DFT results

GGA-PBEsol run on SrIn3 (P63/mmc), r2SCAN lattice parameters and atomic positions finished: a-axis ρ₀λ figure of merit in the constant-mean-free-path approximation = 16.9 ×10⁻¹⁶ Ω m², ρλ along the c axis at constant λ = 10.1 ×10⁻¹⁶ Ω m², ρλ (constant λ, from direction-averaged σ) = 13.8 ×10⁻¹⁶ Ω m²
LAK run on RbBi2 (Fd-3m), r2SCAN lattice parameters and atomic positions (remark: without dispersion, so weakly bound layers or chains may lie too far apart) finished: ρ₀λ figure of merit in the constant-mean-free-path approximation = 14.5 ×10⁻¹⁶ Ω m²
HSE run on α′-Ag3In (remark: not checked against measurements) finished: ρ₀λ figure of merit in the constant-mean-free-path approximation = 9.18 ×10⁻¹⁶ Ω m²
RPBE run on β-MgPd3 (remark: not checked against measurements) finished: ρ₀λ figure of merit in the constant-mean-free-path approximation = 8.49 ×10⁻¹⁶ Ω m²
LAK run on parkerite-type Pd3Bi2Se2, r²SCAN geometry, cell setting with c < b < a finished: ρλ (constant λ, from direction-averaged σ) = 25.7 ×10⁻¹⁶ Ω m²
HSE run on MgNi6Ge6 (P6/mmm), r2SCAN lattice parameters and atomic positions finished: a-axis ρ₀λ figure of merit in the constant-mean-free-path approximation = 18.8 ×10⁻¹⁶ Ω m², ρλ along the c axis at constant λ = 8.30 ×10⁻¹⁶ Ω m², ρλ (constant λ, from direction-averaged σ) = 13.2 ×10⁻¹⁶ Ω m²
GGA-PBEsol run on SrPtIn2 (Cmcm), crystal structure from r2SCAN, cell edges a, c, b in order of increasing length finished: a-axis ρ₀λ figure of merit in the constant-mean-free-path approximation = 18.4 ×10⁻¹⁶ Ω m², resistivity–mean free path product for transport along b, constant-λ approximation = 23.2 ×10⁻¹⁶ Ω m², ρλ along the c axis at constant λ = 14.3 ×10⁻¹⁶ Ω m², ρλ (constant λ, from direction-averaged σ) = 17.9 ×10⁻¹⁶ Ω m²
GGA-PBEsol run on rock-salt SnSb (Fm-3m), r2SCAN structure (remark: without dispersion, so weakly bound layers or chains may lie too far apart) finished: ρ₀λ figure of merit in the constant-mean-free-path approximation = 8.93 ×10⁻¹⁶ Ω m²
r²SCAN run on CaRh2Ge2 (I4/mmm), r2SCAN lattice parameters and atomic positions finished: a-axis ρ₀λ figure of merit in the constant-mean-free-path approximation = 21.6 ×10⁻¹⁶ Ω m², ρλ along the c axis at constant λ = 14.3 ×10⁻¹⁶ Ω m², ρλ (constant λ, from direction-averaged σ) = 18.5 ×10⁻¹⁶ Ω m²
HSE run on Sc3PbB (Pm-3m), r2SCAN structure finished: ρ₀λ figure of merit in the constant-mean-free-path approximation = 95.4 ×10⁻¹⁶ Ω m²
LAK run on Ba5Pb3 (I4/mcm), r2SCAN lattice parameters and atomic positions (remark: the structure isn't fully relaxed) finished: a-axis ρ₀λ figure of merit in the constant-mean-free-path approximation = 92.0 ×10⁻¹⁶ Ω m², ρλ along the c axis at constant λ = 252 ×10⁻¹⁶ Ω m², ρλ (constant λ, from direction-averaged σ) = 117 ×10⁻¹⁶ Ω m²
HSE run on TiNiGe (Pnma), r2SCAN structure, axes b < a < c (remark: its Fermi surface is small, so slight doping could change this greatly) finished: a-axis ρ₀λ figure of merit in the constant-mean-free-path approximation = 275 ×10⁻¹⁶ Ω m², resistivity–mean free path product for transport along b, constant-λ approximation = 97.4 ×10⁻¹⁶ Ω m², ρλ along the c axis at constant λ = 204 ×10⁻¹⁶ Ω m², ρλ (constant λ, from direction-averaged σ) = 160 ×10⁻¹⁶ Ω m²